DFT results

| crystal | system | functional | remark | result |
|---|---|---|---|---|
| solid Cd(diglyme)(hfac)2 | crystalline molecular solid, P-1 symmetry, primitive-cell Z = 4 | rev-vdW-DF2 | this method missed its lab check on differences between like compounds; this functional's sublimation energies depend on the pseudopotentials | magnitude of the static lattice energy (vibrations neglected) 138.1 kJ/mol; subl. enthalpy (298 K) 132.0 kJ/mol; intermolecular cohesive energy (molecules fixed in their crystal conformation) 148.2 kJ/mol; monomer relaxation energy E(optimized) − E(crystal geometry) -10.0 kJ/mol |
| reaction NiCp(NO)* → Ni(NO)* + (Cp)* on Si-terminated NiSi2(111) precovered with 5.2 CH3 per nm² | surface cell area 1.15 nm² | harmonic transition-state theory on r2SCAN+rVV10//rev-vdW-DF2 | the same calculation in rev-vdW-DF2 missed its lab check on clean surfaces' barriers; may be too fast, as any rise to the separated fragments isn't counted | log10 k_fwd (s⁻¹) at 200 °C -0.6; log10 k_fwd (s⁻¹) at 300 °C 1.8; log10 k_fwd (s⁻¹) at 400 °C 3.5; decadic logarithm of the reactive sticking coefficient at 300 °C in the absence of blocking by the layer -4.6 |